| Formula | Space group | Theory | Remark | E_form [eV/atom] |
|---|---|---|---|---|
| Cd3ZnSe3Te | Cm | GGA-PBEsol | - | -0.5 |
| CsLaTe2 | R3m | vdW-DF-C09 | doubtful: it includes the strain energy of another functional's geometry | -1.5 |
| Ti3HfCN3 | P4mm | MS1 | - | -1.6 |
| AlIn4P4Sb | P1 | r2SCAN meta-GGA | - | -0.4 |
| Ag2GaBSe4 | I-4 | r2SCAN meta-GGA | - | -0.3 |
| Zr4Au3In | P4/mmm | r2SCAN meta-GGA | - | -0.5 |
| Nb2Sn | Cmmm | optB88-vdW | - | 0.1 |
| SrOs2O6 | P-31m | r2SCAN meta-GGA | doubtful | -1.6 |